{"formula": "Zr₃Ti₅Si₈", "sg": "No. 6", "xc": "DFT-PBEsol", "density of electronic states g(E) within roughly 0.4 eV on either side of the Fermi level [states/eV per atom]": 0.377}
{"formula": "Sc3IrZn2", "sg": "P4/mmm", "xc": "DFT (LDA)", "density of electronic states g(E) within roughly 0.4 eV on either side of the Fermi level [states/eV per atom]": 0.697}